Simulation summary

wurtzite GaN (P6<sub>3</sub>mc, hexagonal), defect pair of an In atom occupying a Ga lattice site and a vacant Ga site, charge -1, spin 1, about Cs symmetry, nucleus: Ga with 4 N at 1.85 to 1.98 Å, 3.3 Å from the atom with the most spin, mean of 2 alike; r²SCAN on HSE06 geometries (remark: the isotropic part lacks core polarization; in a test radical the isotropic part was over 25% off the all-electron value); isotropic hyperfine parameter a(⁶⁹Ga): -11.5 MHz; anisotropic part (A∥ − a<sub>iso</sub>)/2 of the ⁶⁹Ga hyperfine interaction: 0.43 MHz